Simulation summary

Within LDA, wz-AlN:Zn,Ti with 8.33% Zn and 8.33% Ti as percentages of all cation sites ((0001) layer under equibiaxial strain of +1%, one Al40Zn4Ti4N48 special quasi-random cell, domain-wall-free polarity inversion through the h-BN-like layered structure) (remark: the same calculation in r2SCAN+rVV10 missed its lab check; real films switch at far lower fields) is found to have a forward intrinsic coercive field (maximum-slope estimate from the switching path) of 24.9 MV/cm and an intrinsic coercive field from the maximum slope of the switching path, backward of 24.2 MV/cm.

Within HSE06, O_i near the Al2O3/GaN(0001) interface (5.4 Å into the GaN from interface 2, the N face, (000-1), of GaN against Al2O3, bonded to 4 Ga at charge +2, bonded to 2 Ga + 1 N at charge 0) (remark: one site in one model; the defect moves or rebonds away from this site; this method missed its lab check) is found to have a Fermi-contact term A_iso for N-14, atom of highest spin density, q = +1 of 28.0 MHz.

Within r2SCAN on HSE06 geometries, a strontium dopant on a hafnium site neighboring a tantalum dopant on a hafnium site in HfZrO4 (No. 7) (polar orthorhombic phase, Hf and Zr in alternate (001) planes, charge 0, spin 1/2, about C1 symmetry, nucleus: Hf with 7 O at 2.03 to 2.26 Å, 2.08 Å from the atom with the most spin) (remark: this charge is never the stable one) is found to have a ∫(ρ↑ − ρ↓) dV over the atom's Voronoi cell of -0.013 electrons.

Within PBEsol, Pd/Cu(110) (single adatom) (remark: the same calculation in r2SCAN+rVV10 missed its lab check on barriers) is found to have a hopping barrier along the easiest diffusion direction of 0.394 eV, a hopping barrier in the direction with the second-lowest diffusion barrier of 1.697 eV and an adatom–surface atom exchange barrier, Eex of 0.407 eV.

BN in the cubic F-43m structure with 1.56% of the N atoms replaced by Ge (1.3×10²¹ cm⁻³) (neutral dopant in a 3m configuration, repeated periodically, cell clamped at the dopant-free r2SCAN lattice, SO coupling ignored) was studied in LAK on r2SCAN geometries (remark: not checked against measurements; another form is close in energy, and other methods may prefer it), where its shift of the lowest majority-spin component of the split CBM relative to the undoped CBM equals -0.094 eV, its percentage spectral weight in the lowest-lying majority-spin level of the split conduction band bottom equals 32 %, its dopant-induced energy shift of the second-lowest level arising from conduction-band-edge splitting in the majority-spin channel equals 0.029 eV and its majority-spin weight of the second-lowest level split from the CBM equals 66 %.

Within DD-RSH-CAM, a platinum dopant on a lanthanum site in cubic La2O3 (No. 206) (24d site, 6-fold O coordination, mean distance 2.45 Å) (remark: spin-orbit coupling matters here, and is left out; less sure for a partly filled d or f shell; r2SCAN misplaces the host's 4f levels; the host's gap may be too wide) is found to have a (3+/2+) level relative to the valence band maximum of 1.76 eV, a (3+/2+) level's depth below the conduction band minimum of 4.46 eV, a (2+/+) level relative to the valence band maximum of 2.02 eV, a (2+/+) level's depth below the conduction band minimum of 4.20 eV, a (+/0) level relative to the valence band maximum of 2.34 eV and a (+/0) level's depth below the conduction band minimum of 3.88 eV.

An O atom (bonded to 1 In and 2 Ga; 3.73 Å from the defect) at an O vacancy holding two H (charge +2; as one H on metal and a hydroxyl; the missing O was bonded to 3 Ga; nearest metals Ga at 2.0 Å, Ga at 2.1 Å, Ga at 2.3 Å, Ga at 2.8 Å and Ga at 3.1 Å) in amorphous In-Ga-O with In:Ga = 1:2 was studied in r2SCAN (remark: such values missed their lab check; a learned potential made the glass), where its ¹⁷O C_Q equals 5.12 MHz and its EFG asymmetry parameter η equals 0.35.

A Ga atom (with a share of the trapped electrons; neighbours O at 1.89, 1.89 and 1.99 Å; nearest metal Zn at 2.50 Å; 1.43 Å from the defect) at an O vacancy with one H 2.4 Å away (charge -1; as H on metal; the missing O was bonded to 2 Ga and 1 Zn; the metals nearest to the vacant site are Zn at 1.4 Å, Ga at 1.4 Å, Ga at 2.0 Å, Zn at 3.4 Å and Zn at 3.7 Å) in amorphous InGaZnO4 (cooled at 3 K/ps) was studied in HSE06 on r2SCAN geometries (remark: such values missed their lab check; a learned potential made the glass; it may ionize in a larger cell; metals trap two of the electrons, and in HSE06 such forms are almost never as stable as charge +1), where its NQCC C_Q for Ga-71 equals -24.9 MHz and its EFG asymmetry parameter η equals 0.73.